Co3(AsO4)2·8H2O (space group C2/m); r2SCAN+U+rVV10; theoretical min. direct gap 3.33 eV
NiPd2B (space group Pmma); r²SCAN; bulk modulus K 203 GPa